KP6 [No. 221] by HSE06 hybrid DFT => theoretical energy band gap 0.0 eV
Mg6Te5Se [C2/m] by LAK => average volume per atom 26 Å³ per atom
CuPd4Pt3 [No. 139], P = 15 GPa by r2SCAN meta-GGA => mean density of states in a window of roughly ±0.2 eV centred on E_F 1.190 states/eV per atom
SnCdMg2O4 [No. 44] by DFT (PBEsol) => hole eff. mass (directional harmonic avg.) 0.443 mₑ
MgIr2Ga2 [P4/mbm] by optB88-vdW => average volume per atom 15 Å³ per atom
auricupride (Cu3Au), shear strain of +2.4% between the [001] and [110] directions by optB86b-vdW => mean density of states in a window of roughly ±0.2 eV centred on E_F 0.293 states/eV per atom, mean magnitude of the group velocity on the Fermi surface 8.657 10⁵ m/s
WPdS2Se2 [No. 12] by r2SCAN meta-GGA => mean density of states in a window of roughly ±0.2 eV centred on E_F 0.522 states/eV per atom
monoclinic benzene (C6H6), P = 3 GPa by HSE06+D3 => longest center-to-vertex distance in the C coordination polyhedron 1.081 Å, volume strain ε_V -17.32 %